crystal & space group & system & method & calculated bandgap [eV] \\
\hline
Pb4SrSe5 & Immm, no. 71 & (010) surface, 9.2 Å film & HSE06 hybrid DFT & 1.6 \\
ordered ZrNi2In0.5Ga0.5 & P-3m1, no. 164 & (11-20) surface, 10.4 Å film & DFT (PBEsol) & 0.0 \\